Simulation summary

## InAs (indium(III) arsenide), gallium on the indium site, neutral
HSE06 hybrid DFT results
on-site force constant of Ga (in any direction): 7.9 eV/Å²

## H-transfer step from adsorbed CH2C(C)CH to the Mo(111) surface, CH2C(C)CH* → CHC(C)CH* + H*
r²SCAN+rVV10//rev-vdW-DF2 results
remark: the same calculation in rev-vdW-DF2 missed its lab check
activation barrier from the adsorbed reactant: 0.83 eV

## (Zn, Sb) co-doped anatase TiO2 (1 Zn_Ti + 2 Sb_Ti in 8 f.u.), lowest arrangement found, stress-free, space group P2, the ideal anatase cell's axes a ≤ b
DFT-LDA results
remark: the same calculation in r2SCAN+rVV10 missed its lab check
soft-mode frequency along a: 140 cm-1
soft-mode frequency along b: 140 cm-1
soft-mode frequency along c: 153 cm-1
soft-mode share of the ionic permittivity along a: 0.13
soft-mode share of the ionic permittivity along b: 0.13
soft-mode share of the ionic permittivity along c: 0.15

## a polycrystalline L12 Al3Sc interconnect line with a 1 nm nonconducting liner, trench twice as deep as wide, 295 K, diffuse walls, no grain boundaries
r²SCAN + a Boltzmann-Landauer line model results
remark: not checked against measurements; some of the line model's inputs missed their lab checks
resistance per length (12 nm wide trench): 658 Ω/μm

## adsorbed NO on bare Ru(0001), coverage 0.99 per nm², intact
r²SCAN+rVV10 results
shortest bond from adsorbate N to surface Ru: 2.02 Å
largest change in N-O bond length on adsorption: 0.074 Å

## amorphous InGaZnO4 with an OH coverage of 6.9 nm⁻², etch step *In + *OH + HF(g) → *In-F + H2O(g) (HF turning OH into H2O, with its F going to In), 1.16 nm² cell
r²SCAN+rVV10 results
remark: not checked against measurements; a higher saddle may lie on the way; one patch of a glass that a learned potential made; the saddle covers only a later part of the step; the surface is metastable, as it has a lower form
activation barrier (from the start of the path): 0.02 eV
transition-state energy (relative to the separated reactants): -1.02 eV
overall barrier (largest rise from any state to a later one, desorption included): 0.68 eV

## methylated amorphous SiO2 (a model of SiOCH), with 2.8 Si-CH3 and 1.4 OH per nm², reaction [C8H17O3P]H* + RuO4 → [C8H17O3P]ORuO2(OH)* at a full inhibitor layer of octylphosphonic acid (bound by OctPO3H2 + OH* → PC8H18O3* + H2O; 0.7 per nm²), 1.45 nm² cell, gas at 10 Pa
transition-state theory on ωB97M-V//r²SCAN+rVV10 results
remark: not checked against measurements; its electronic state is in doubt; one patch of a glass that a learned potential made; the slab may have a lower form; with estimated vibrations
Arrhenius activation energy of the reaction from the adsorbed state (250 °C): 1.03 eV
log10 of the rate constant of the reaction from the adsorbed state in s⁻¹ (250 °C): 2.3
log10 of the reverse rate constant in s⁻¹ (250 °C): -17.3
log10 of the reaction probability per collision (250 °C): -9.5

## Si(001)-(2×1) surface terminated with hydrogen except at the reaction site, band of the wag of BH2 bonded to Ge and Si (mixed with the bend of SiH bonded to B and two Si; the higher in wavenumber of 2 such; one mode per cell) at the reacting site after the step BH3(g) → BH2* + H* (at the two atoms of one dimer (bare Si and bare Ge)), 2.4 nm² cell
r²SCAN+rVV10 results
remark: the product may have lower forms
share of the named motion in the band: 72 %

## initially bare monoclinic HfO2(-111), after replacing 3.1 O per nm² by 2 Cl each, reaction O(surface) + Cl2(g) → 2 Cl(surface) + 1/2 O2(g), 1.31 nm² cell
rev-vdW-DF2//r²SCAN+rVV10 results
remark: not checked against measurements
mean reaction energy (from zero up to this coverage): -0.83 eV

## Mo monomer on W(110)
DFT (PBEsol) results
remark: the same calculation in r2SCAN+rVV10 missed its lab check on metal adatoms
adsorption energy from the free atom (negative if bound): -6.302 eV

## [Sn(C2H4NO2)(H2O)2]⁺ dissolved in water, seesaw, singlet, ligand bound by 1 amine N and 1 carboxyl O; ligand, in any protonation state: glycinate
B3LYP-D4/C-PCM with 12 explicit outer waters results
mean bond length from Sn to the ligand's amine N: 2.300 Å
mean bond length from Sn to the ligand's carboxyl O: 2.341 Å
mean bond length from Sn to water: 2.344 Å
number of hydrogen bonds donated to the outer waters: 6
number of hydrogen bonds accepted from the outer waters: 3

## TiSi2 [Fddd], Si vacancy, with a the shortest axis and c the longest
PBEsol + defect scattering theory results
remark: not checked against measurements
residual resistivity in the dilute limit (averaged over directions): 28.5 μΩ cm per at.%